Computed values

[r2SCAN+SOC] Al₃C₂Hf₆N (C2/m): density of states within about 0.4 eV of the Fermi level = 0.281 states/eV per atom, energy of mixing from Hf2AlN and Hf2AlC in the R-3m structure = -18.56 meV/atom
[OFR2] Cu₁₀InSn (C2/m), -2.4% (010) biaxial strain, out-of-plane dimension fixed (remark: doubtful): density of states within about 0.4 eV of the Fermi level = 0.275 states/eV per atom
[rVV10] Pt₃Se₁₀SnZr (P3m1), P = 1.5 GPa: density of states within about 0.4 eV of the Fermi level = 0.224 states/eV per atom
[optB88-vdW] MoPt₂Se₈Sn (P2/m): density of states within about 0.4 eV of the Fermi level = 0.427 states/eV per atom
[DFT (PBEsol)] AlGa₃Ge₄Pt₄ (P-43m), -1% [001] uniaxial strain: density of states within about 0.4 eV of the Fermi level = 0.311 states/eV per atom, energy relative to the unstrained cell = 0.339 meV/atom, uniaxial stress, positive in tension = -0.593 GPa
[LDA+U+SOC] La₂NdPd₄Y (Cm): density of states within about 0.4 eV of the Fermi level = 0.726 states/eV per atom, largest spin moment on one atom = 2.824 μB, largest orbital moment on one atom, in size = 3.030 μB
[hybrid DFT (HSE06)] Ni₂Si₃V (P-4m2): density of states within about 0.4 eV of the Fermi level = 0.410 states/eV per atom, highest zone-centre vibration of the computed cell = 398.0 cm⁻¹
[optB86b-vdW] As₂La₄Ni₄PSb (Imm2): density of states within about 0.4 eV of the Fermi level = 0.576 states/eV per atom
[HISS+SOC] ZnTa3B8 (P6/mmm), on the lattice of MgTa3B8: density of states within about 0.4 eV of the Fermi level = 0.194 states/eV per atom
[optB88-vdW] CGeSi₆Sn₄ (C2), +1.2% biaxial strain parallel to (001): density of states within about 0.4 eV of the Fermi level = 0.141 states/eV per atom
[hybrid DFT (HSE06)] C₂GeTi₃ MAX phase, +0.8% biaxial strain parallel to (0001): density of states within about 0.4 eV of the Fermi level = 0.259 states/eV per atom
[hybrid DFT (HSE06)] TiAg3 (P63/mmc): density of states within about 0.4 eV of the Fermi level = 0.485 states/eV per atom, spin polarisation near the Fermi level = 23.88 %, largest spin moment on one atom = 1.565 μB